Hf2Ti2VN5 (I4/mmm) by PW91 → density of electronic states g(E) within roughly 0.2 eV on either side of the Fermi level 0.480 states/eV per atom
rhombohedral HfZrC2 (R-3m), biaxially strained by +1% in the (0001) plane by DFT-PBEsol → density of electronic states g(E) within roughly 0.2 eV on either side of the Fermi level 0.149 states/eV per atom, energy relative to the unstrained structure 4.005 meV/atom, average of the two in-plane principal stresses (tension taken as positive) 4.997 GPa
trigonal GaInSb2 (P3m1), biaxially strained by -2% in the (0001) plane by DFT (LDA) → density of electronic states g(E) within roughly 0.2 eV on either side of the Fermi level 0.034 states/eV per atom, average of the two in-plane principal stresses (tension taken as positive) -2.314 GPa
B2 CoAl (Pm-3m) by DFT-PBE → density of electronic states g(E) within roughly 0.2 eV on either side of the Fermi level 0.421 states/eV per atom, average vF 3.203 10⁵ m/s
monoclinic MgAl (P2/m), uniaxial strain ∥ [001]: +0.5% by DFT-PBEsol → density of electronic states g(E) within roughly 0.2 eV on either side of the Fermi level 0.453 states/eV per atom, energy relative to the unstrained structure 0.038 meV/atom, tension-positive uniaxial stress 0.271 GPa
IrInP (F-43m), on the lattice of IrInAs by DFT-PBE → density of electronic states g(E) within roughly 0.2 eV on either side of the Fermi level 0.571 states/eV per atom, average vF 5.392 10⁵ m/s
orthorhombic IrC (Pnma) by DFT-PBE → density of electronic states g(E) within roughly 0.2 eV on either side of the Fermi level 0.278 states/eV per atom
TiN (P-6m2) by DFT-PBEsol → density of electronic states g(E) within roughly 0.2 eV on either side of the Fermi level 0.689 states/eV per atom, average vF 2.709 10⁵ m/s, spin polarisation of the electronic states near the Fermi level 31.68 %, maximum site-projected spin moment 0.423 μ_B
CaPd2Si2 (I4/mmm), on the lattice of YPd2Si2 by LAK → density of electronic states g(E) within roughly 0.2 eV on either side of the Fermi level 0.520 states/eV per atom
monoclinic Sr2Pd2In (C2/c), biaxially strained by +3% in the (100) plane by DFT-r2SCAN → density of electronic states g(E) within roughly 0.2 eV on either side of the Fermi level 0.408 states/eV per atom, energy relative to the unstrained structure 11.23 meV/atom, average of the two in-plane principal stresses (tension taken as positive) 2.290 GPa
Au2In (P63/mmc), at 2.5 GPa by optB88-vdW → density of electronic states g(E) within roughly 0.2 eV on either side of the Fermi level 0.284 states/eV per atom
Hf2CoNiSi2 (R3m), +0.5% uniaxial strain along [0001] by DFT-PBEsol → density of electronic states g(E) within roughly 0.2 eV on either side of the Fermi level 1.231 states/eV per atom, spin polarisation of the electronic states near the Fermi level -19.65 %, maximum site-projected spin moment 0.301 μ_B, energy relative to the unstrained structure 0.133 meV/atom, tension-positive uniaxial stress 0.627 GPa
hexagonal NbWS4 (P-6m2), biaxially strained by +3% in the (0001) plane by LDA (VWN) → density of electronic states g(E) within roughly 0.2 eV on either side of the Fermi level 0.463 states/eV per atom
trigonal Ti2MoN3 (P-3m1) by DFT-PBE → density of electronic states g(E) within roughly 0.2 eV on either side of the Fermi level 0.523 states/eV per atom
delta-tantalum nitride by DFT (LDA) → density of electronic states g(E) within roughly 0.2 eV on either side of the Fermi level 0.412 states/eV per atom
rock salt scandium phosphide (Fm-3m) by DFT-PBEsol → density of electronic states g(E) within roughly 0.2 eV on either side of the Fermi level 0.133 states/eV per atom, GH 66.67 GPa, Young's modulus (Voigt–Reuss–Hill average) 165.1 GPa, stiffness matrix element C11 244.1 GPa, stiffness matrix element C12 35.40 GPa, stiffness matrix element C44 49.01 GPa